compound & space group & case & method & remark & result \\
\hline
NaAgIn$_{2}$Te$_{4}$ & I-4 & neutral antisite silver on the indium sublattice ($\mathrm{Ag_{In}}$) (site 2 of 2), 32-atom supercell, referenced to the pure elements & r2SCAN+D4 & doubtful: it includes the strain energy of another functional's geometry & energy of formation 2.34 eV \\
CrWB$_{8}$ & Pmmm & - & WC & doubtful: it includes the strain energy of another functional's geometry & formation energy per atom -0.22 eV/atom \\
VHf$_{4}$TaC$_{6}$ & P1 & neutral vacancy on the hafnium sublattice ($\mathrm{v_{Hf}}$) (site 4 of 4), supercell size: 36 atoms & r2SCAN+rVV10 & - & mean density of states in a window of roughly ±0.4 eV centred on E$_{F}$ 0.246 states/eV per atom \\
Ti$_{4}$WMn$_{5}$ & P4/mmm & (110) slab, film thickness 8.3 Å & r²SCAN & doubtful & net magnetization 0.59 μ_B/atom \\
SrTe3 & P-421m & (100) surface, 15.5 Å film & GGA-PBEsol & - & electron affinity (EA) 4.10 eV \\
tetragonal barium tungstate & - & - & HSE06@PBE & - & calculated band gap 6.48 eV \\
Ta4WC2N3 & Cm & neutral Ta vacancy (next to 3 C and 3 N), 30-atom cell & HSEsol & - & mean density of states in a window of roughly ±0.4 eV centred on E$_{F}$ 0.217 states/eV per atom \\
ordered AlP$_{0.125}$As$_{0.375}$Sb$_{0.5}$ & Pm & indium atom occupying an aluminum lattice site ($\mathrm{In_{Al}}$) (site 7 of 8), sublattice concentration 1/16 & r²SCAN & - & lattice parameter a 7.263 Å; lattice parameter b 4.171 Å; unit-cell parameter c 13.71 Å; mean dopant–neighbour distance over the 4 closest atoms 2.699 Å; relative change in volume per atom 1.153 % \\
orthorhombic lanthanum tantalate & - & tellurium atom occupying a tantalum lattice site ($\mathrm{Te_{Ta}}$), sublattice concentration 1/4 & mTASK & - & calculated max. energy gap near E$_{F}$ 2.099 eV; calculated energy gap between occupied and unoccupied states 0.571 eV \\
MnCoPdAu6 & Cm & - & HSE & - & mean density of states in a window of roughly ±0.4 eV centred on E$_{F}$ 0.253 states/eV per atom; spin polarization around the Fermi energy -7.59 %; largest atomic spin magnetic moment 4.557 Bohr magnetons; enthalpy of mixing ΔH$_{mix}$ from the C2/m end members Mn$_{2}$PdAu$_{6}$ and Co$_{2}$PdAu$_{6}$ 3.313 meV atom⁻¹ \\
UCr$_{6}$P$_{4}$ & P-6m2 & - & r2SCAN+rVV10 & - & mean density of states in a window of roughly ±0.4 eV centred on E$_{F}$ 1.091 states/eV per atom \\
Sc2Se3 & R-3m & - & rVV10 & - & stiffness matrix element C13 15.34 GPa; stiffness matrix element C33 50.40 GPa; stiffness matrix element C44 10.76 GPa; Poisson's ratio (Hill) 0.268 \\